Calculated properties

[PBE0] monoclinic GaTe (space group C2/m): Debye temperature = 130 K; vs observed: Debye temperature 158 K (monoclinic)